DFT results

Within PBEsol, cobalt lead silicide (Co11Pb4Si) (Pm-3m) (remark: doubtful: the cell and its end members may not have kept one structure) is found to have a mixing energy relative to Co11Si5 and Co11Pb5 in the Pm-3m structure of 47.75 meV atom⁻¹.